DFT results

| compound | symmetry | theory | centroid of the occupied S 3p PDOS (E_VBM = 0) [eV] |
|---|---|---|---|
| Cu2MnSiS4 | Pmn21 | r²SCAN | -4.21 |